Calculated properties

HSE06 run on wurtzite GaN, platinum at the gallium position (PtGa), spin state with total moment 2 μB for defect charge +1 and 3 μB for defect charge 0 (remark: such values missed their lab check) finished: emission linewidth at 0 K for electron capture by the +1 charge state = 0.40 eV, 0 K emission peak width (FWHM) for capture of a VBM hole by the 0 charge state = 0.37 eV
RPBE run on Σ13(510)[001] STGB in bcc Nb (remark: not checked against measurements) finished: work of separation (W_sep) = 3.29 J m-2
PBEsol (partly with r²SCAN force constants) + T-matrix and Boltzmann transport run on cubic BN, tantalum at the boron position (TaB), +2 charge state, 1 × 10²⁰ defects per cm³, excluding phonon scattering by free carriers (remark: the same calculation in r2SCAN missed its lab check on dopants that give free carriers; from a small supercell, whose images affect the defect strongly) finished: mean phonon-defect scattering rate at 3 THz (mass perturbation only) = 9.6 ns⁻¹, mean phonon-defect scattering rate at 4 THz (mass perturbation only) = 85 ns⁻¹, mean phonon-defect scattering rate at 6 THz (mass perturbation only) = 520 ns⁻¹, mean phonon-defect scattering rate at 8 THz (mass perturbation only) = 110 ns⁻¹, mean phonon-defect scattering rate at 12 THz (mass perturbation only) = 54 ns⁻¹, mean phonon-defect scattering rate at 16 THz (mass perturbation only) = 58 ns⁻¹
LDA run on zb-AlN:Mg,Zr with Mg on 16.7% and Zr on 16.7% of cation sites, fully relaxed Al32Mg8Zr8N48 supercell, one special quasi-random structure (remark: not checked against measurements) finished: total energy relative to the wurtzite structure = 61.1 meV per formula unit
r2SCAN run on layered hexagonal (held flat) Al0.75Sc0.25N with La on 16.7% of the cation sites, stress-free, one quasi-random Al28Sc12La8N48 cell (remark: not checked against measurements) finished: a = 3.566 Å, lattice constant c = 4.545 Å
PBE0-D3(BJ)//ωB97X-D3(BJ) run on gaseous P(tBu)Cl2, name: (tert-butyl)dichlorophosphine (remark: not checked against measurements) finished: adiabatic ionization energy = 8.47 eV, adiabatic EA = 0.83 eV, negative-ion vertical detachment energy = 2.73 eV
HISS run on oxygen vacancy (V_O) in amorphous indium zinc oxide with In:Zn = 1:2, 156-atom cell, configuration 2, Fermi energy at the conduction band edge, ½O2 reference (remark: a learned potential made the glass; not checked against measurements; corrected for the glass's own relaxation) finished: min. E_f over sites (charge state +2) = 2.50 eV, min. E_f over sites (charge state 0) = 2.68 eV
LDA run on Mg/Ge co-substituted wurtzite GaN with cation-site fractions of 25% Mg and 25% Ge, fully relaxed Ga24Mg12Ge12N48 supercell, one special quasi-random structure (remark: the same calculation in r2SCAN+rVV10 missed its lab check) finished: high-frequency relative permittivity ε∞ perpendicular to c = 5.56, electronic dielectric constant along [0001] = 5.75
r²SCAN+rVV10 run on α-MoSi2 finished: relative change in optimized cell volume vs. vdW-DF2-B86R (rev-vdW-DF2) = -1.9 %
HSE06 run on hexagonal GeO2, carbon interstitial defect (C_i) (remark: a lower state may be missing; the host's gap may be too narrow; this method missed its lab check) finished: charge-state transition level (2+/0) referenced to the VBM = 2.85 eV, charge-state transition level (2+/0) under the CBM = 2.99 eV
LAK on r²SCAN geometries run on InGaZnO4 (space group R3m) doped with 3.1×10²¹ cm⁻³ Mg on 25% of the Zn sites, crystalline, separate Ga and Zn layers, periodic dopants (q = 0), undoped r2SCAN cell, w/o SOC (remark: not checked against measurements) finished: CB velocity ratio (doped/undoped, corrected for zone folding, at the EF expected for 1 e⁻ per dopant) = 1, retained spectral weight (unfolded conduction band, at the level for 1 electron/dopant) = 99 %, Mg character of the conduction band at the Fermi level corresponding to one electron per dopant = 0.5 %, conduction-band character from the original atom on the dopant site before substitution, at the one-electron-per-dopant Fermi level = 2.0 %
rev-vdW-DF2 run on atomic H adsorbed on Mo/N-terminated β-Mo2N(001) finished: net charge of the adsorbed species by Bader analysis = -0.43 e, ΔWF on adsorption, 1.08 nm² per adsorbate = 0.01 eV, wavenumber of the stiffest harmonic adsorbate mode = 743 cm^-1
r²SCAN+rVV10 run on fluorinated m-HfO2(-111) with 18.3 F/nm², reaction Hf* + F* + H(Me2amd)(g) → Hf(Me2amd)* + HF(g) (Me2amd = N,N'-dimethylacetamidinate) at a top Hf atom (originally bonded to already come out onto the surface, 6.3 Å from its site, and has 6 F), restructured surface, 1.31 nm² supercell (remark: not checked against measurements; the surface has many rebuilt forms, and lower ones may exist; the surface is metastable, as it has a lower form) finished: reaction energy of ligand uptake = -0.04 eV
RPBE run on single silicon adatom on the silicon-terminated (001) face of MnP-structured RhSi, bulk-truncated surface, most stable termination (remark: not checked against measurements; its lowest form is Si vacancy plus 2 × Si adatom; a lower form of the defect may exist; this ideal face wouldn't be stable in equilibrium) finished: effective formation energy E_f,eff at T = 300 °C, referenced to the stoichiometric bulk = -0.25 eV
rev-vdW-DF2 run on Al–ligand bond cleavage in adsorbed Al(N(CH3)2)3F yielding surface-bound Al(N(CH3)2)2F and N(CH3)2 fragments on Al-terminated Al3Ti(110) (remark: this method puts whole depositions too far uphill) finished: reaction energy for separately adsorbed reactants and products = -0.89 eV
B2GP-PLYP-D3(BJ)//ωB97X-D3(BJ) run on gaseous Te2, name: ditellurium (remark: not checked against measurements) finished: vertical ionization potential = 8.22 eV, vertical electron affinity = 1.88 eV, negative-ion vertical detachment energy = 2.03 eV
PBEsol ΔSCF on r²SCAN+rVV10 geometries run on amorphous Al2O3 surface with OH at an areal density of 7.2 nm⁻², Br atom (bonded to Si; Br-Si 2.21 Å; one of 2 alike) of intact adsorbed SiBr4, surface concentration Γ = 0.90 nm⁻² (remark: its lab check passed, but had no case like this; one small patch, and a learned potential made the glass; the surface is metastable, as it has a lower form; at best metastable, as a reacted form is lower) finished: Br 3d5/2 binding energy (referenced to the vacuum level of the adsorbate-free surface, calibrated to one measured line) = 74.58 eV
PBEsol run on C54 TiSi2, beryllium at the titanium position (BeTi) (remark: not checked against measurements) finished: P_min, lowest principal value of the elastic dipole tensor Pij (P > 0 for expansion) = -5.8 eV, median of the three elastic dipole tensor eigenvalues (positive when the crystal tends to expand) = -0.9 eV, highest principal component of the elastic dipole tensor, P_max (positive for expansion of the host) = -0.9 eV
r2SCAN run on a-InGaZnO4 obtained at a quenching rate of 270 K ps⁻¹, O atom (bonded to 3 In; to 3 In and 1 Zn without the defect; 1.86 Å from the defect) at an O vacancy holding two H (charge +2; as one H on metal and a hydroxyl; the missing O was bonded to 1 In, 1 Ga and 2 Zn; nearest metals Ga at 1.8 Å, Zn at 2.1 Å, In at 2.3 Å, Zn at 2.5 Å and Zn at 3.3 Å) (remark: not checked against measurements; a learned potential made the glass; without the cell's charged background, about 0.2 eV higher per unit of positive charge; with the core hole its sign may differ) finished: initial-state contribution to the O 1s binding energy shift from the average over O atoms in the defect-free film = -0.06 eV, initial-state ΔBE(O 1s) vs. the same atom without the defect = 0.14 eV
r²SCAN+rVV10//rev-vdW-DF2 run on sublimation Al2(NEt2)2(tBu)2H2(s) → Al2(NEt2)2(tBu)2H2(g), molecular crystal, sp. gr. P21/c, Z(primitive) = 2, assumed isotypic with the Ga analogue (remark: the same calculation in rev-vdW-DF2 missed its lab check on differences between like compounds) finished: sublimation energy excluding zero-point and thermal contributions = 121.4 kJ mol⁻¹, molar enthalpy of sublimation at T = 298 K, taken as the electronic sublimation energy minus 2RT = 116.4 kJ mol⁻¹
HISS run on Cl on O's site in amorphous In-Zn oxide (In:Zn = 1:3), at an O site originally bonded to In at 2.08 Å, In at 2.11 Å, Zn at 2.15 Å, In at 2.35 Å (remark: a learned potential made the glass; not checked against measurements; one site in one model; in a larger cell the conduction band may take its electrons) finished: charge-state transition level (+/-) under the CBM = -1.39 eV
ωB97M-V//ωB97X-D3(BJ) run on the gas-phase dissociative electron attachment e⁻ + InMe2(CH2Ph) → InMe(CH2Ph) + CH3⁻ (remark: not checked against measurements) finished: thermochemical threshold Eth(0 K) = 2.63 eV
RPBE ΔSCF on r²SCAN+rVV10 geometries run on Mo(110), with half a layer of O in threefold hollows (2×1), surface Mo atom (bonded to 2 O and 10 Mo, and to O of the adsorbate; 1.1 Å below the adsorbate-free surface's top heavy atom) beside intact adsorbed acetic acid, coverage 0.89 per nm² finished: binding energy Eb of the molybdenum 3d5/2 level with respect to the Fermi energy after calibration to one experimental line = 228.36 eV, ΔBE(Mo 3d5/2) vs. the substrate peak = 0.46 eV
r²SCAN+rVV10 run on Si(100)(2×1)-F, one F atop each dimer atom, etch step (*Si)2(*SiF)Si• + PF5(g) → (*Si)2(*SiF)SiF + PF4(g) (the dangling bond taking F from PF5), lateral cell area of 1.18 nm² (remark: its electronic state is in doubt; the path was followed in a higher electronic state) finished: change in zero-point energy from the adsorbed state to the transition state = 0.00 eV